Calculated properties

crystal, symmetry, method, calculated bandgap energy [eV]
RuHfTe, "F-43m, cubic", HSE12, 1.0